DFT results

Within r²SCAN+rVV10, an S atom (in CoHS; bonded to H and Co; accepting an H bond from O) of the adsorbed product of the step O-Co(C5H5)* + H2S → O-Co(SH)* + CpH (earlier: CoCp2 binds at O-H and loses Cp as CpH) on α-cristobalite SiO2(101) with 4.9 single silanols per nm² (coverage 0.61 per nm²) (remark: the product may have lower forms) is found to have a S-H bond distance of 1.35 Å, a S-Co bond distance of 2.19 Å, a H-to-acceptor distance in the hydrogen bond received from oxygen of 2.17 Å and a vertical distance above the highest heavy atom of the adsorbate-free surface of 1.8 Å. An S atom (in SH; bonded to H, and to Ti of the surface; accepting an H bond from O) of the adsorbed product of the step OH* + H2S → SH* + H2O on hydroxylated anatase TiO2 (001) facet with 4.7 singly coordinated OH groups per nm² (0.78 nm⁻² coverage) was studied in r²SCAN+rVV10 (remark: the real surface's full reconstruction is left out; the product may have lower forms), where its S-H bond distance equals 1.35 Å, its interatomic distance of the S-Ti bond (adsorbate to substrate) equals 2.38 Å, its H-to-acceptor distance in the hydrogen bond received from oxygen equals 1.94 Å and its vertical distance above the highest heavy atom of the adsorbate-free surface equals 0.7 Å.